SCAN+rVV10 gives Cs3RbN6Cl2 (P4, #75) a volume of 24.4 Å³ per atom.
r²SCAN+SOC gives the tantalum titanium molybdenum phosphide TaTiMoP3 (R3, #146) a formation energy of -0.99 eV per atom.